RPBE on rescaled r2SCAN geometries predicts that a freestanding 1.81-nm-thick (110)-oriented thin film of molybdenum disilicide [I4/mmm] (8 atomic layers thick, top surface covered by an ordered fluorine overlayer at 5.6 atoms nm⁻²) has an electronic density of states D(E_F) per atom of the conducting material of 0.313 states/(eV atom). DFT (PBEsol) gives randomly distributed substitutional Si on Ti sites in titanium nitride [Fm-3m] (c = 12.0/100 per lattice site, or 24% relative to Ti sites only) a density of states at the Fermi level of 0.37 states/(eV atom). LDA on PBEsol geometries gives randomly distributed substitutional O on N sites in zirconium nitride [Fm-3m] (c = 12.0/100 per lattice site, or 24% relative to N sites only) a density of states at the Fermi level of 0.33 states/(eV atom). PBEsol + non-self-consistent spin-orbit coupling on rescaled r2SCAN geometries predicts that a freestanding 0.6-nm-diameter nanowire oriented along the [111] direction of molybdenum [Im-3m] (5 atoms per period) has a density of states at the Fermi level of 0.942 states/(eV atom). DFT (PBEsol) gives disorder due to antisite defects in AuAl [P21/m] (long-range order parameter S = 0.00, with 1 fully ordered and 0 fully disordered) (remark: the perfect host distorts too; the lattice partly rebuilt itself on relaxing; a cell changed shape, which a film might not allow; not fully relaxed) a density of states at the Fermi level of 0.29 states/(eV atom) and a per-atom energy increase over the pristine crystal of 0.147 eV atom⁻¹. LDA on PBEsol geometries gives randomly distributed substitutional N on C sites in titanium carbide [Fm-3m] (c = 12.0/100 per lattice site, or 24% relative to C sites only) a density of states at the Fermi level of 0.23 states/(eV atom). r2SCAN on PBEsol geometries gives randomly distributed substitutional Ir on Al sites in IrAl [Pm-3m] (c = 11.8/100 per lattice site, or 24% relative to Al sites only) (remark: a cell changed shape, which a film might not allow) a density of states at the Fermi level of 0.43 states/(eV atom). r2SCAN on PBEsol geometries gives random vacancies on the W sublattice of tungsten disilicide [I4/mmm] (c = 12.2/100 per lattice site, or 37% relative to W sites only) (remark: many defects may have changed form on relaxing; a cell changed shape, which a film might not allow) a density of states at the Fermi level of 0.20 states/(eV atom).